Calculated properties

Task: estimate the r2SCAN result for NiPd2 [No. 139] (remark: metallic, and in good metals electrons carry most of the heat).
Answer: ratio of bulk to shear moduli (K/G) 2.61, compressional wave velocity 5.07 km s⁻¹, sound velocity vT (shear mode) 2.55 km s⁻¹, average speed of sound 2.87 km s⁻¹, Debye temperature (ΘD) 357 K and κph,min 0.99 W/(m K)

Task: estimate the r2SCAN result for FLaPRh [No. 129] (remark: metallic, and in good metals electrons carry most of the heat).
Answer: ratio of bulk to shear moduli (K/G) 1.82, compressional wave velocity 5.65 km s⁻¹, sound velocity vT (shear mode) 3.18 km s⁻¹, average speed of sound 3.53 km s⁻¹, Debye temperature (ΘD) 410 K and κph,min 1.0 W/(m K)

Q: What does r2SCAN+rVV10 give for I7SeTa3 [No. 186]?
A: The ratio of bulk to shear moduli (K/G) is 1.61, the compressional wave velocity is 2.80 km s⁻¹, the sound velocity vT (shear mode) is 1.63 km s⁻¹, the average speed of sound is 1.81 km s⁻¹, the Debye temperature (ΘD) is 172 K and the κph,min is 0.34 W/(m K).

Q: What does r2SCAN give for AuGa2Mg6 [No. 189] (remark: metallic, and in good metals electrons carry most of the heat)?
A: The ratio of bulk to shear moduli (K/G) is 1.86, the compressional wave velocity is 4.58 km s⁻¹, the sound velocity vT (shear mode) is 2.57 km s⁻¹, the average speed of sound is 2.86 km s⁻¹, the Debye temperature (ΘD) is 316 K and the κph,min is 0.74 W/(m K).